Calculated properties

[RPBE] (001) BiPbPt₅ surface (space group I4/mmm) (remark: relaxed again to a volume 9% larger than its try's): adsorption energy of atomic oxygen at the GGA-RPBE level = 1.73 eV, RPBE-calculated adsorption energy E_ads for OH = 0.74 eV, DFT-RPBE adsorption energy of atomic oxygen minus that of OH = 0.99 eV
[RPBE] (201) Pt₃SmGe surface (space group P4/nmm): adsorption energy of atomic oxygen at the GGA-RPBE level = 0.51 eV, RPBE-calculated adsorption energy E_ads for CO = -1.07 eV, DFT-RPBE adsorption energy of atomic oxygen minus that of CO = 1.58 eV
[RPBE] (0001) InPt₂K₂ surface (space group P3̄m1): adsorption energy of atomic oxygen at the GGA-RPBE level = 0.69 eV